Simulation summary

1. LaAsTe (space group Pnma): r²SCAN+rVV10 shear modulus μ 39 GPa, Young's modulus 97 GPa
2. orthorhombic Ru7IrO16 (space group Immm, #71): r2SCAN shear modulus μ 108 GPa, Young's modulus 286 GPa
3. chalcopyrite LiGaTe2(110) surface: r²SCAN+rVV10 surface energy per unit area 0.43 J m-2
4. cubic Y4Pt3 (space group I-43d, #220): PBEsol K0 91 GPa
5. fluorite-type AuIn2(100) surface: r²SCAN+rVV10 surface energy per unit area 0.97 J m-2
6. Zr2Fe3Ge (space group P63/mmc): r2SCAN largest atomic magnetic moment 2.34 Bohr magnetons, net magnetization 0.59 T, unsigned degree of spin polarisation at EF 29 %, energy by which FM order is favored over the best competing order 9 meV per magnetic atom
7. trigonal HgBiAs (space group P3m1, #156), interstitial B atom: r²SCAN+rVV10 E_bind (single B interstitial) -1.56 eV, relaxation volume of one B interstitial 13.1 Å^3, B-induced change in net cell magnetic moment (one atom added) 0.00 Bohr magnetons
8. Hf2N (space group P42/mnm), (211) surface: PBEsol surface energy per unit area 2.50 J m-2
9. monoclinic Sb4As2Se3 (space group C2/m, #12): r²SCAN+rVV10 volumetric mass density 5.83 g/cm3, formation energy with respect to competing phases 76 meV per atom, cohesive energy per atom 2.91 eV atom⁻¹
10. orthorhombic CuSiAsTe (space group Pmn21, #31): r2SCAN average volume per atom 23.1 Å^3/atom
11. orthorhombic LiCaSb(001) surface (space group Pnma, #62): r²SCAN+rVV10 surface energy per unit area 0.84 J m-2
12. trigonal SrNiTeO6 (space group P312, #149), element: O, face: (0 0 1): r²SCAN+U formation energy of a surface O vacancy 0.67 eV
13. TiVI6 (space group R3): r2SCAN shear modulus μ 7 GPa, Young's modulus 17 GPa
14. rhombohedral CaPb(BO3)2 (space group R-3, #148): r2SCAN volumetric mass density 5.20 g/cm3, formation energy with respect to competing phases -14 meV per atom, cohesive energy per atom 5.76 eV atom⁻¹
15. triclinic La3Si2O (space group P-1, #2): r²SCAN+rVV10 computed energy band gap 0.00 eV
16. orthorhombic Li2FeCl4 (space group Imma, #74): r²SCAN+U+rVV10 K0 35 GPa